First-principles data

Task: estimate the r2SCAN on PBEsol geometries result for randomly placed Si atoms on Ru sites in Ru (space group P63/mmc) (12.0 per 100 lattice sites).
Answer: g(E_F), electronic density of states per atom at the Fermi level 0.80 states/(eV atom)

Q: What does DD-PBE0 on HSE06 geometries give for F on O's site next to a vacancy of O in monoclinic HfO2 (space group P21/c) (charge 0, spin 1/2, on the O site with 4 Hf at a mean 2.20 Å and the O site with 3 Hf at a mean 2.08 Å, about C1 symmetry, nucleus: Hf with 7 O at 2.04 to 2.26 Å, 5.75 Å from the atom with the most spin) (remark: hardly checked against measurements for such a metal; the orbital term is left out, and may be large; the isotropic part lacks core polarization)?
A: The ¹⁷⁷Hf isotropic hyperfine parameter a_iso is 18.1 MHz and the ¹⁷⁷Hf anisotropic hyperfine parameter b (A∥ = a + 2b) is -0.44 MHz.

Task: estimate the RPBE//rev-vdW-DF2 result for the reaction Rh(acac)(cod)* + H* → Rh(cod)* + Hacac* on Rh(111) (Hacac: acetylacetone (enol), acac: acetylacetonate, cod: 1,5-cyclooctadiene) (remark: this method puts whole depositions too far uphill).
Answer: reaction energy with each species adsorbed separately -0.31 eV

Task: estimate the optB88-vdW//r2SCAN+rVV10 result for the reaction HfCl4 → HfCl3* + Cl* at a full inhibitor layer of 1,2-ethanedithiol (bound by ethanedithiol → C2H4* + 2 S* + H2; 2.0 per nm²), less one molecule per cell, on clean (110) surface of tungsten (1.48 nm² cell) (remark: not checked against measurements; from a constrained structure, not a true saddle; the inhibitors move aside, over an unknown barrier).
Answer: apparent activation energy relative to the separated reactants -1.72 eV, barrier height measured from the adsorbed state 0.22 eV and transition-state energy difference between the inhibited and uninhibited surfaces (inhibited − uninhibited, each at its best site) 0.73 eV

Task: estimate the optB86b-vdW on r2SCAN geometries result for iridium impurity atoms dissolved in titanium trialuminide (TiAl3) (space group I4/mmm, tetragonal) (rich limits set by the pure elements or spontaneous vacancies, ignoring other compounds) (remark: the same calculation in r2SCAN missed its lab check; this route is in doubt).
Answer: activation energy for Al-vacancy-mediated diffusion at equilibrium under Ti-rich conditions, referenced to the most stable site 2.83 eV and activation energy for Al-vacancy-mediated diffusion at equilibrium under Al-rich conditions, referenced to the most stable site 4.47 eV

Task: estimate the ωB97M-V/C-PCM//B3LYP-D4 result for Si-Si scission by HF(aq) (Si model cluster: SiH2(OH)-Si(SiH3)3) (3 further explicit waters, etchant at 1 mol/L, associative path) (remark: this method missed its lab check; in ωB97M-V/SMD it lies below a neighboring minimum, so is no barrier from that side; the vibrations don't confirm a saddle).
Answer: Gibbs energy change from the separated reactants to transition state 2 (Si–Si bond scission) at 25 °C 61.8 kJ mol⁻¹

Task: estimate the ωB97M-V//ωB97X-D3(BJ) result for the gas-phase ion-pair formation e⁻ + LiH → Li⁺ + H⁻ + e⁻ (remark: not checked against measurements).
Answer: E_th (thermochemical, 0 K) 7.09 eV

Q: What does r2SCAN give for interstitial Fe in zinc-blende SiGe (space group F-43m) (an ordered alloy, net spin 3 μB at charge +1 and 2 μB at charge 0) (remark: this method missed its lab check)?
A: The (+1/0) charge transition level above the VBM is 0.13 eV and the (+1/0) charge transition level below the CBM is 0.65 eV.

Task: estimate the r2SCAN result for the C_{Si}-Li_{i} complex in alpha-quartz silicon(IV) oxide (space group P3_221, trigonal) (charge +1, atom: Li with 4 O at 1.95 to 2.03 Å and 1 C at 2.50 Å, part of the defect).
Answer: Li Bader charge q (ground state) 0.87 e

Q: What does r2SCAN+rVV10 give for wurtzite ZnO with Be on 4.17% of the cation sites (stress-free, one quasi-random Zn46Be2O48 cell) (remark: not checked against measurements)?
A: The static dielectric constant perpendicular to c at fixed strain is 8.68 and the ε_∥(0) for E ∥ c at fixed strain is 9.44.

Q: What does CCSD(T)//PBE0-D3(BJ) give for the gas-phase reaction BHMe2 → BHMe + Me (remark: not checked against measurements)?
A: The ΔH_diss(298 K) of the bond is 432.5 kJ mol⁻¹.

Q: What does r2SCAN+rVV10 give for the 12-cation-layer α-Al2O3(10-10) slab (corundum, R-3c) in vacuum (indexed on a 4.8 × 4.8 × 13.0 Å cell, in-plane lattice relaxed, with areas as cut, bare) (remark: not checked against measurements)?
A: The lower principal in-plane strain from the bulk's lattice (positive if tensile) is -1.23 %, the higher principal in-plane strain from the bulk's lattice (positive if tensile) is -0.69 % and the energy gained by relaxing the in-plane lattice is 6.3 meV per cation.

Task: estimate the r2SCAN ΔSCF on HSE06 geometries result for an added N atom (bonded to 2 H at 1.01 Å and 1 Si at 1.71 Å; 2.7 Å into the amorphous SiO2 from the interface) at a Si dangling bond (backed by three O) with added NH2 (charge 0; 2.7 Å into the amorphous SiO2 from the interface) in a stack of SiO2 layer on the (001) surface of silicon (remark: atoms' shifts narrowly missed their lab check; one small model of the interface).
Answer: N 1s binding energy relative to the Si valence band maximum, calibrated to one experimental peak 398.90 eV

Q: What does CCSD(T)//PBE0-D3(BJ) give for the gas-phase reaction TiF4 + H2O → TiF3(OH) + HF (remark: not checked against measurements; the saddle lies below the separated products; the barrier from the reactants' complex may be much higher)?
A: The enthalpy of activation at 298 K (one step, relative to separated reactants) is 29.7 kJ mol⁻¹.

Q: What does optB88-vdW//rev-vdW-DF2 give for the reaction SiH2Cl* → SiH2* + Cl* on Si-terminated tetragonal MoSi2(112) (remark: not checked against measurements)?
A: The reaction energy with each species adsorbed separately is -0.38 eV.

Task: estimate the ωB97X-D3(BJ) result for gaseous IrFCl3 (name: trichlorofluoroiridium).
Answer: Hirshfeld charge on Ir 0.43 e, Hirshfeld charge on F -0.20 e, lowest Cl Hirshfeld atomic charge -0.08 e, most positive Hirshfeld charge on a single Cl atom -0.07 e, net Hirshfeld spin population at the Ir site 1.94 and net Hirshfeld spin population at the F site 0.19

Q: What does LAK on r2SCAN geometries give for an O atom (bonded to 2 Ga and 1 Zn; 3.84 Å from the defect) at an O vacancy holding two H (charge +2; as one H on metal and a hydroxyl; the missing O was bonded to 2 Ga and 1 Zn; nearest metals Ga at 1.8 Å, Ga at 1.9 Å, Zn at 2.5 Å, Zn at 3.9 Å and Ga at 3.9 Å) in am-InGaZnO4 (remark: such values missed their lab check; a learned potential made the glass)?
A: The ¹⁷O NMR quadrupolar coupling parameter C_Q is 4.21 MHz.

Task: estimate the transition-state theory on PBE0-D3(BJ) result for the gas-phase reaction W(OEt)6 + H2O → W(OH)(OEt)5 + EtOH (remark: not checked against measurements; the barrier from the reactants' complex may be much higher).
Answer: log10(k_obs/s⁻¹) under pseudo-first-order conditions, 100 Pa co-reactant, 200 °C -6.6, log10(k_obs/s⁻¹) under pseudo-first-order conditions, 100 Pa co-reactant, 300 °C -5.2 and log10(k_obs/s⁻¹) under pseudo-first-order conditions, 100 Pa co-reactant, 400 °C -4.3

Task: estimate the PBEsol in Quantum ESPRESSO on r2SCAN+rVV10 geometries result for a shorted capacitor of wurtzite Al0.67Sc0.33N (0001) between Ti-ended TiB2(0001) electrodes (8 cation planes thick, ordered alloy with zigzag chains of the rarer cation, AlB2-type TiB2 strained to fit the film, abrupt single-domain model) (remark: not checked against measurements; the electrode is strained by up to 6.8%; sensitive to spin).
Answer: out-of-plane internal field E_int in the film (positive if parallel to the polarization) 5.9 MV/cm

Q: What does r2SCAN molecular dynamics give for the recoil ejection of SiF from the surface of Cl-terminated Si(100)-(2×1) (initially one Cl per dimer atom) with 3.4 Cl atoms per nm² replaced by F (kick along the outward normal to the group SiF as a whole, which has 3 Si-Si bonds to the surface and whose Si lies 1.93 Å below the highest atom, 1.18 nm² cell at 0 K, one trajectory after a recoil of 8.091 eV)?
A: The restoring force on SiF at 112.05 fs is 0.57 eV/Å and the restoring force on SiF at 141.48 fs is 0.36 eV/Å.

Task: estimate the r2SCAN result for a Zn atom (bonded to 5 O; to 4 O without the defect; 3.38 Å from the defect) at interstitial H (charge +1; as a hydroxyl; nearest metals Ga at 2.3 Å, Ga at 2.4 Å, Ga at 2.5 Å, Ga at 2.5 Å and Ga at 3.1 Å) in amorphous GaZnO_x (Ga/Zn = 5/1) (remark: not checked against measurements; a learned potential made the glass; without the cell's charged background, about 0.2 eV higher per unit of positive charge; with the core hole its sign may differ).
Answer: Zn 1s XPS binding energy shift (initial-state approximation) referenced to the mean of all Zn sites in the defect-free film -0.12 eV and ΔE_B(Zn 1s, initial state) with respect to the same site in the defect-free cell -0.40 eV

Task: estimate the PBEsol + Boltzmann transport with a constant mean free path result for rocksalt tin monoarsenide (space group Fm-3m, cubic) (r2SCAN structure) (remark: not checked against measurements).
Answer: Δρ_⊥/ρ_0 (orbital, averaged over three axes, Bλ = 100 T·nm) 0.28 %, Δρ_⊥/ρ_0 (orbital, averaged over three axes, Bλ = 1000 T·nm) 10 %, orbital magnetoresistance with field parallel to current (average of three axes, B times mean free path = 100 T nm) 0.072 % and orbital magnetoresistance with field parallel to current (average of three axes, B times mean free path = 1000 T nm) 4.0 %

Task: estimate the LDA result for wurtzite-type AlN with zinc substituted on 25% and titanium on 25% of the cation sites (stress-free, one quasi-random Al24Zn12Ti12N48 cell, single domain) (remark: not checked against measurements).
Answer: e33 1.79 C m⁻², e31 -0.56 C m⁻², e15 -0.25 C m⁻² and clamped-film piezoelectric coefficient e31,f -1.50 C m⁻²

Q: What does DLPNO-CCSD(T)/CBS//B3LYP-D4 plus ωB97M-V/SMD solvation give for hydrolytic Si–N scission by the acid H3O⁺(aq) in a SiH(OH)2-NHSiH3 cluster representing silicon nitride (3 further explicit waters, etchant at 1 mol/L, associative path) (remark: this method missed its lab check)?
A: The relative Gibbs energy of the pre-reactive complex (25 °C, separated reactants as zero) is 29.1 kJ mol⁻¹, the ΔG(separated reactants → intermediate adduct) at 25 °C is 19.0 kJ mol⁻¹, the ΔG‡ of the second TS (Si–N scission with H transfer, 25 °C) measured from the separated reactants is 33.2 kJ mol⁻¹ and the relative free energy of the product complex (PC) at 25 °C, with the sum of the isolated reactants set to zero is -34.2 kJ mol⁻¹.

Task: estimate the RPBE//rev-vdW-DF2 result for the decomposition of surface-bound CH3N(CH)CH2CN(CH3)CH3 to surface-bound CH3N(CH)CH2CN(CH2)CH3 and hydrogen adatom on Co(0001).
Answer: E_a from the adsorbed reactant 1.03 eV

Q: What does transition-state theory on ωB97M-V//r2SCAN+rVV10 give for the reaction [C4H9O]* + Ru(tmm)(CO)3 → [C4H9O]Ru(tmm)(CO)2* + CO (Ru(tmm)(CO)3 = tricarbonyl(trimethylenemethane)ruthenium) at a full inhibitor layer of butanal (bound by butanal + H* → C4H9O*; 3.0 per nm²), less one molecule per cell, on hydroxylated monoclinic ZrO2(-111), with 4.5 bridging OH per nm² (1.33 nm² cell, gas at 10 Pa) (remark: not checked against measurements; an unconfirmed saddle; with estimated vibrations)?
A: The common logarithm of the forward reaction rate coefficient (per second, from the adsorbed state) at 250 °C is -5.6.

Task: estimate the r2SCAN+rVV10 result for the reaction Si-O + NH3 → Si-NH2 + H-O of one molecule with one Si-O bond in amorphous Si2N2O (mean over 3 typical bonds) (remark: barely checked against measurements; a learned potential made the glass; probably about 0.2 eV too low, to judge by coupled cluster on molecules; at some sites the attacked bond doesn't fully break; at some sites a higher saddle may lie on the way).
Answer: energy of the transition state with respect to the separated reactants (free molecule and glass) 2.90 eV

Q: What does rev-vdW-DF2 give for Si3H8* -> SiH3SiHSiH3* + H* on PtSi(011) with Si termination, in the b < a < c setting (remark: this method missed its lab check)?
A: The E_a from the adsorbed reactant is 0.15 eV and the E_TS − E(gas-phase reactant) is -0.33 eV.

Q: What does r2SCAN give for the asymmetric 41.0° grain boundary (1 -11 7)/(3 -3 1) (Σ57) in bcc Mo?
A: The largest-hole radius (distance to nearest atomic nucleus) is 2.18 Å.

Q: What does CCSD(T)//ωB97X-D3(BJ) give for the gas-phase dissociative electron attachment e⁻ + nPrOH → CH2CH2OH + CH3⁻ (parent molecule: 1-propanol) (remark: not checked against measurements)?
A: The E_th (thermochemical, 0 K) is 3.73 eV.

Task: estimate the B3LYP-D4/C-PCM result for the second TS in the aqueous Al-N bond-breaking reaction between HCl and the Al(OH)2(H2O)-NHAl(OH)2(H2O) cluster model of AlN (3 further explicit waters, etchant at 1 mol/L, its parts already together, a path on which the metal first binds the new group; at this point: Al-N breaks).
Answer: Al–N distance to the leaving group 2.893 Å and magnitude of the imaginary frequency ν‡ 109 cm-1

Q: What does transition-state theory on PBE0-D3(BJ) give for the gas-phase reaction TiMe4 + NH3 → TiMe3(NH2) + CH4 (remark: not checked against measurements; the barrier from the reactants' complex may be much higher)?
A: The log10(k_obs/s⁻¹) under pseudo-first-order conditions, 100 Pa co-reactant, 200 °C is -2.6, the log10(k_obs/s⁻¹) under pseudo-first-order conditions, 100 Pa co-reactant, 300 °C is -1.6 and the log10(k_obs/s⁻¹) under pseudo-first-order conditions, 100 Pa co-reactant, 400 °C is -0.8.